Computed values

Within r2SCAN, W2MoS6 (Cm) is found to have a computed energy band gap of 1.08 eV.
Within rVV10, GaAlTe₂ (Cm, No. 8) is found to have a computed energy band gap of 0.93 eV.
GaNb₄SiN₂ (P6̄m2, No. 187) was studied in HSE06, where its computed energy band gap equals 0.00 eV.
SrMg2In2 (I4/mmm) was studied in HISS, where its computed energy band gap equals 0.00 eV.